Simulation summary

crystal; space group; system; functional; remark; work function [eV]
GdSi (gadolinium silicide); -; slab cut parallel to the (010) plane, thickness ~8 Å, La replacing the outermost Gd atoms; GGA-PBEsol; -; 2.69
MnNi2S6; C2/m; sheet, 2 layers; LDA; -; 5.89
Pd₆ZnSi (palladium zinc silicide); #139; (100) surface plane, 6.1 Å thick layer; GGA-PBEsol; -; 5.11
Y₅ZrN₆ (yttrium zirconium nitride); #12; (010) surface plane, 15.3 Å thick layer; r²SCAN; -; 2.51
Co-Pd-Ni compound CoPdNi₂; #119; (100) surface plane, 7.1 Å thick layer; HSE; -; 4.25
ScZr₄N₄ (scandium zirconium nitride); #87; (001) surface plane, 9.1 Å thick layer; HSE; -; 2.49
filled beta-Mn-type Mo₃Pd₂N; -; (001) surface plane, 5.1 Å thick layer; r2SCAN+SOC; -; 4.38
La-Ru-Sn compound La₅RuSn₂; -; slab cut parallel to the (010) plane, ~12 Å thick, indexed on the ordered crystal's axes; SG4; -; 2.78
Mo; -; slab cut parallel to the (001) plane, thickness ~8 Å, W replacing the outermost Mo atoms; r²SCAN; -; 4.27
Sr-Mg-Zn compound SrMg₂Zn₂; #139; (100) surface plane, 6.6 Å thick layer; HSE; -; 3.18
Mn-Pd-Cu compound MnPd₄Cu₄; #139; (100) surface plane, 7.9 Å thick layer; LDA; -; 4.87
TiV2; I4/mmm; (110) surface, 8.6 Å film; BEEF-vdW; -; 4.72
HfGa2-type TiAl₂; -; (001) surface plane, 6.0 Å thick layer; GGA-PBEsol; -; 4.32
BaAgSi (barium silver silicide); #194; (11-20) surface plane, 6.6 Å thick layer; r²SCAN; -; 2.93
Cs-Rb-Au-Bi compound Cs₃Rb₂AuBi₂; #166; (10-10) surface plane, 9.1 Å thick layer; r2SCAN+D4; -; 2.00
FrAgF₅ (francium silver fluoride); #12; (100) surface plane, 13.3 Å thick layer; HISS; -; 9.58
La-Rh-Pt-Al compound LaRhPtAl₂; #129; (100) surface plane, 8.7 Å thick layer; vdW-DF3-opt1; -; 3.97
Y5Cu4Al; P4/mmm; (110) surface, 9.7 Å film; vdW-DF3-opt2; -; 3.54
Ca-Zn-Al compound Ca₂Zn₃Al; #8; (010) surface plane, 4.5 Å thick layer; SOGGA; -; 3.19
MgMo₂Si₂ (magnesium molybdenum silicide); #127; (100) surface plane, 13.2 Å thick layer; GGA-PBEsol; -; 4.39
Hf₂Zr₃N₄ (hafnium zirconium nitride); #164; (10-11) surface plane, 10.9 Å thick layer; r²SCAN; -; 3.39
Cu3Au-type PtCu₃; -; (111) surface plane, 6.4 Å thick layer; GGA-PBEsol; doubtful; 5.18
La₂Rh₃Ge (lanthanum rhodium germanide); #194; (10-10) surface plane, 4.9 Å thick layer; HISS; -; 2.71
Ba-Mg-Ga compound BaMgGa₃; #119; (100) surface plane, 9.0 Å thick layer; GGA-PBEsol; -; 3.45